DFT results

We ran a constant relaxation time in r2SCAN with spin-orbit coupling on SrH2 (strontium dihydride) in #139 (temperature: 300, doping: 20) and found that its CRTA Seebeck coefficient α at an n-type carrier density of 10²⁰ cm⁻³ and 300 K is -174 μV K⁻¹ and its p-type Seebeck coefficient S (CRTA, p = 10²⁰ cm⁻³, T = 300 K) is 52 μV K⁻¹.
When Hg3TeS2 in #44 (temperature: 300, doping: 20) is calculated with a constant relaxation time in r2SCAN with spin-orbit coupling, the CRTA Seebeck coefficient α at an n-type carrier density of 10²⁰ cm⁻³ and 300 K is -24 μV K⁻¹ and the p-type Seebeck coefficient S (CRTA, p = 10²⁰ cm⁻³, T = 300 K) is 110 μV K⁻¹.
When TbAlGeTe in P3m1 (temperature: 300, doping: 20) is calculated with a constant relaxation time in PBEsol with spin-orbit coupling, the CRTA Seebeck coefficient α at an n-type carrier density of 10²⁰ cm⁻³ and 300 K is -51 μV K⁻¹ and the p-type Seebeck coefficient S (CRTA, p = 10²⁰ cm⁻³, T = 300 K) is 27 μV K⁻¹.